Simulation summary

According to HSE06 on r2SCAN+rVV10 geometries, monolayer GeSe in the SnS structure (zigzag-direction strain of +2%, laterally clamped, geometry optimization from a polar state) (remark: not checked against measurements) has an in-plane 2D polarization of 469 pC/m and an effective charge of a metal atom over its polar displacement of 4.4 e.
According to HSE06 on r2SCAN+rVV10 geometries, monolayer SnTe in the SnS structure (-2% strain in the AC direction, ZZ lattice constant fixed, relaxed from a polar geometry) (remark: not checked against measurements) has an in-plane 2D polarization of 150 pC/m and an effective charge of a metal atom over its polar displacement of 6.8 e.